First-principles data

Compound; Space group; Case; Method; Remark; Binding energy (BE) of one additional H atom [eV]; Change in cell volume induced by one extra hydrogen atom [Å3]; Change in total magnetic moment of the cell on adding one H atom [μB]
orthorhombic NdMg₅Ni; Cmcm; H in an interstitial position; r²SCAN; 4f moments left out; 0.45; 2.0; 0.00
Ni6InSb; P-6m2; interstitial H; r²SCAN; -; 0.23; 1.9; 0.00
tetragonal NdNiGe₃; I4mm; H in an interstitial position; r²SCAN; 4f moments left out; -0.92; 5.0; 0.00
tetragonal ThPt₂B₂C; I4/mmm; H in an interstitial position; r²SCAN; -; -0.82; 3.4; 0.00
CaCu5; P6/mmm; interstitial H; r²SCAN; -; -0.02; 3.3; 0.00
Ca3YNi6; Cm; interstitial H; r²SCAN; -; 0.48; 5.1; 0.00
gamma′-TiCo₃; -; H in an interstitial position; r²SCAN; -; 0.07; 0.9; -1.01
DyCo2Si2; I4/mmm; interstitial H; r²SCAN; 4f moments left out; -0.26; 3.2; 1.28
SrYPd2; Pmmn; interstitial H; LDA; -; 0.54; 7.1; 0.00
rhombohedral Pr₄Y₅Pt₆; R3; H in an interstitial position; r²SCAN; 4f moments left out; 0.95; -2.6; 0.00
GdPt; Pnma; interstitial H; r²SCAN; -; 0.08; 3.8; -0.11
orthorhombic CaHfO₃; Pnma; H in an interstitial position; r²SCAN; -; -2.95; 3.0; 1
orthorhombic LaCu₄Al; Cmmm; H in an interstitial position; BEEF-vdW; -; 0.06; 1.3; 0.00
monoclinic Ca₃PdSi; C2/m; H in an interstitial position; r²SCAN; -; 0.80; 0.1; 0.00
cubic PmMg₂; Fd3̄m; H in an interstitial position; r²SCAN; 4f moments left out; 0.53; 3.0; 0.00
orthorhombic ErAlB₄; Pbam; H in an interstitial position; r²SCAN; 4f moments left out; -1.41; 2.8; 0.00